First-principles data

Co₂V₂O₇ (C2/m, No. 12), (010) face, 8.5 Å thick film
functional: r2SCAN+rVV10
surface energy: 0.80 J/m2

BaCaZn (P4/nmm, No. 129), (110) face, 8.1 Å thick film
functional: BEEF-vdW
remark: doubtful: it includes the strain energy of another functional's geometry
surface energy: 0.44 J/m2

MgHg2Zn2Te5 (R3m), (11-20) surface, 4.5 Å film
functional: DFT-PBEsol
surface energy: 0.21 J/m2

AuSnSbTe₃ (P2₁/m, No. 11), (010) face, 6.4 Å thick film
functional: HISS
remark: doubtful: it includes the strain energy of another functional's geometry
surface energy: 0.15 J/m2

LaPdPb (P-62m), (10-10) surface, 13.4 Å film
functional: vdW-DF3-opt2
remark: doubtful: it includes the strain energy of another functional's geometry
surface energy: 1.15 J/m2

CdGeN₂ (I4̄2d, No. 122), (110) face, 8.6 Å thick film
functional: PET-OMat-S (machine-learned potential)
surface energy: 1.37 J/m2

PuOs₂Si₂ (I4/mmm, No. 139), (100) face, 8.2 Å thick film
functional: DFT (r2SCAN)
remark: doubtful: it includes the strain energy of another functional's geometry
surface energy: 2.41 J/m2

Y₂CoAl (P4/mmm, No. 123), (110) face, 4.8 Å thick film
functional: DFT-PBEsol
surface energy: 1.22 J/m2

Na₂TlPO₄ (I4̄2m, No. 121), (100) face, 11.2 Å thick film
functional: MACE-MPA-0 (machine-learned potential)
surface energy: 0.46 J/m2

MoNi₃ (P6₃/mmc, No. 194), (101̄0) face, 13.0 Å thick film
functional: EAM (force field)
surface energy: 1.69 J/m2

HgZn₃S₃Se (R3m, No. 160), (112̄0) face, 9.8 Å thick film
functional: DFT-PBEsol
surface energy: 0.36 J/m2

SnTe₂ (Pa3̄, No. 205), (110) face, 10.6 Å thick film
functional: DFT (r2SCAN)
remark: doubtful: it includes the strain energy of another functional's geometry
surface energy: 0.18 J/m2

V₂Ru (Cmcm, No. 63), (010) face, 12.6 Å thick film
functional: SevenNet-0 (machine-learned potential)
surface energy: 1.98 J/m2

GeSiC (Cm), (010) surface, 5.0 Å film
functional: optB88-vdW
remark: doubtful: it includes the strain energy of another functional's geometry
surface energy: 1.38 J/m2

Zr3Ta2C5 (C2/m), (100) surface, 18.7 Å film
functional: DFT-PBEsol
surface energy: 4.39 J/m2

HfMoAs (P6̄2m, No. 189), (101̄0) face, 12.2 Å thick film
functional: PET-OMat-S (machine-learned potential)
surface energy: 1.84 J/m2

CaPt₃P (I4mm, No. 107), (100) face, 8.0 Å thick film
functional: HSEsol+SOC
remark: doubtful: it includes the strain energy of another functional's geometry
surface energy: 1.34 J/m2

Ti2PdSi2 (P4/mbm), (100) surface, 9.3 Å film
functional: optB88-vdW
remark: doubtful: it includes the strain energy of another functional's geometry
surface energy: 2.14 J/m2

Cd₂Zn₂S₃Se (R3m, No. 160), (112̄0) face, 4.0 Å thick film
functional: SevenNet-0 (machine-learned potential)
surface energy: 0.26 J/m2

Mo3Pd2N (P4132), (001) surface, 6.8 Å film
functional: r2SCAN+SOC
remark: doubtful: it includes the strain energy of another functional's geometry
surface energy: 2.72 J/m2

TiTaAl (P63/mmc), (10-10) surface, 15.8 Å film
functional: DFT (LDA)
remark: doubtful: it includes the strain energy of another functional's geometry
surface energy: 2.78 J/m2

CsNa2F3 (Immm), (010) surface, 4.6 Å film
functional: SOGGA
remark: doubtful: it includes the strain energy of another functional's geometry
surface energy: 0.27 J/m2

TaCo₃ (I4/mmm, No. 139), (100) face, 5.4 Å thick film
functional: hybrid DFT (HSE06)
remark: doubtful: it includes the strain energy of another functional's geometry
surface energy: 2.02 J/m2

KNaSmTaO5 (P4/nmm), (100) surface, 8.5 Å film
functional: DFT-PBEsol
surface energy: 0.76 J/m2

Ta₄Rh₅ (I4/mmm, No. 139), (100) face, 16.8 Å thick film
functional: hybrid DFT (HSE06)
remark: doubtful: it includes the strain energy of another functional's geometry
surface energy: 2.76 J/m2

Y₂Pd₂Au (P4/mbm, No. 127), (100) face, 14.8 Å thick film
functional: DFT-PBEsol
surface energy: 1.34 J/m2

NbVMo2B4 (Amm2), (010) surface, 6.3 Å film
functional: DFT (r2SCAN)
surface energy: 4.01 J/m2

ZrTaO₄ (P2₁/c, No. 14), (001) face, 10.5 Å thick film
functional: r2SCAN-L
remark: doubtful: it includes the strain energy of another functional's geometry
surface energy: 1.18 J/m2

Mg5Sn2 (Ibam), (110) surface, 13.1 Å film
functional: hybrid DFT (HSE06)
remark: doubtful: it includes the strain energy of another functional's geometry
surface energy: 0.49 J/m2

LiBaP (P6̄m2, No. 187), (112̄0) face, 13.1 Å thick film
functional: DFT-PBEsol
surface energy: 0.76 J/m2

CaCu₄Zn₂ (I4/mmm, No. 139), (101) face, 7.8 Å thick film
functional: DFT (r2SCAN)
surface energy: 1.40 J/m2

HfNb₂Si₂ (P4/mbm, No. 127), (100) face, 3.4 Å thick film
functional: DFT-PBEsol
surface energy: 2.90 J/m2